First-principles data

Within r2SCAN meta-GGA, a free-standing 1.12 nm thick (10-10) film of MoP (space group P-6m2) (thickness: 8 atomic layers, termination: asymmetric (P on top), adsorbate: H (ordered, top side only), coverage: 9.7 atoms/nm²) is found to have a density of states at the Fermi level (per atom of the conductor) of 0.526 states/(eV atom).